Crystal  Symmetry  Case  Method  Remark  Result
Al3Hf  I4/mmm  aluminum vacancy, the 4d Al site, D022 structure  RPBE + defect scattering theory  not checked against measurements  residual resistivity in the dilute limit (averaged over directions) 20.1 μΩ cm per at.%
Al(N(CH3)2)2Br* → Al(N(CH3)2)Br* + N(CH3)2* on the Al/Sc-terminated Al3Sc(111) surface  -  -  rev-vdW-DF2  this method puts whole depositions too far uphill  reaction energy (each species adsorbed separately) 0.14 eV
B segregated at the Σ3 (111)[1-10] symmetric tilt grain boundary in fcc Rh  -  one solute atom per 0.75 nm²  DFT-r2SCAN  only its sign was checked against measurements; the host has moments that may be an artifact  Rice-Wang change in the work of separation per solute atom (negative if embrittling) (solute at its most stable site on either fracture surface) -0.33 eV; change in the work of separation per area (solute at its most stable site on either fracture surface) -0.07 J/m²
nitrogen substituting for oxygen in amorphous indium zinc oxide with In:Zn = 2:1  -  mean over sites, Fermi level at the conduction band minimum, against ½N2 and ½O2  DFT-r2SCAN  a learned potential made the glass; not checked against measurements, and a related check on crystals missed  formation energy (charge +1) 4.77 eV; formation energy (charge -1) 4.59 eV
ZB gallium monoarsenide  -  interstitial hydrogen atom paired with an arsenic vacancy, charge -1, spin 1/2, about C1 symmetry, nucleus: Ga with 3 As at 2.48 to 2.50 Å and 1 H at 2.56 Å, with the most spin  DD-PBE0 on HSE06 geometries  this charge is never the stable one  net spin on the atom (in its Voronoi cell) 0.321 electrons
reduced-density amorphous InGaZnO4 (ρ = 5.53 g cm⁻³)  -  O atom (neighbours In at 2.04 Å (which has 4 O), In at 2.13 Å (5 O), In at 2.16 Å (6 O)), defect-free, quenched sample 7  DFT-r2SCAN  not checked against measurements; a learned potential made the glass  initial-state O 1s binding-energy shift (relative to its element's mean in the defect-free film) -0.07 eV
bare α-quartz SiO2(0001), closed by siloxane bridges  -  band of the rock of CH3 bonded to C (mixed with the N-C stretch of CH3 bonded to N; C-C stretch of CH3 bonded to C; the 2nd highest in wavenumber of 4 such; one mode per cell) at the reacting site after the step Hf(NEtMe)4 → Hf(NEtMe)3* + NEtMe*, 1.4 nm² cell  r²SCAN+rVV10  such values missed their lab check in r2SCAN+rVV10; the product may have lower forms  harmonic wavenumber 988 cm-1; harmonic wavenumber with D in place of H 815 cm-1
aqueous conversion of [Hg(C5H7O2)(H2O)]⁺ (linear, singlet, ligand bound by 1 C) to [Hg(C5H7O2)(H2O)2]⁺ (T-shaped, singlet, ligand bound by 1 C)  -  balanced by liquid water; ligand, in any protonation state: acetylacetonate  r²SCAN-D4/SMD//B3LYP-D4 with no outer waters  not checked against measurements  standard Gibbs energy change at 25 °C 1.0 kJ/mol